Computed values

At the DFT-r2SCAN level, an O atom (bonded to 1 In and 2 Ga at 1.89 to 2.10 Å) in amorphous InGaZnO4 of low density (5.24 g/cm³) (defect-free, quenched sample 7) (remark: such values missed their lab check; a learned potential made the glass) shows a ¹⁷O C_Q of 5.72 MHz and an asymmetry parameter of the nuclear quadrupole interaction of 0.11.